Computed values

## SnCaBa₂Se₂S₂ (P2/m, no. 10)
PET-MAD-S 1.6 (machine-learned potential) results
shear modulus (Hill average): 28.53 GPa
Young's modulus (Hill average): 70.88 GPa
highest zone-centre vibration of the computed cell: 213.6 cm⁻¹
Poisson's ratio (Hill average): 0.242
longitudinal speed of sound in a polycrystal: 4.296 km/s
transverse speed of sound in a polycrystal: 2.505 km/s

## SnRuBa₂O₆ (P4/mmm, no. 123)
TASK results
calculated band gap: 0.00 eV

## Zn₄Pt₃Pd (P4/mmm, no. 123)
DFT-r2SCAN results
density: 14.04 g/cm³
mean distance to the nearest neighbour: 2.650 Å
lattice constant a: 2.872 Å
lattice constant c: 13.67 Å
mean distance from the Pt site to its first shell of neighbours: 2.790 Å

## CuBaAs (P-6m2, no. 187), constrained to the BaCuP lattice
DFT (LDA) results
remark: without LO-TO splitting
highest zone-center phonon frequency: 243 cm-1